Simulation summary

the reaction CH3C(CH2)CH3* → CH3C(CH2)CH2* + H* on W(110)
functional: RPBE//rev-vdW-DF2
forward barrier Ea,fwd, referenced to the adsorbed reactant: 0.58 eV
TS energy vs. gas-phase reactant: 0.08 eV

clean Ru(0001) + 11.9 Cl/nm², recoil ejection of Cl from the surface, kick along the outward normal to the Cl atom, which has 1 Cl-Ru bond to the surface and is outermost, 0.76 nm² cell at 0 K, one trajectory after a recoil of 2.976 eV
functional: r2SCAN molecular dynamics
upward displacement of the Cl atom at 14.65 fs: 0.56 Å
upward displacement of the Cl atom at 28.03 fs: 1.01 Å
upward displacement of the Cl atom at 47.21 fs: 1.54 Å
upward displacement of the Cl atom at 71.15 fs: 2.07 Å
upward displacement of the Cl atom at 97.94 fs: 2.56 Å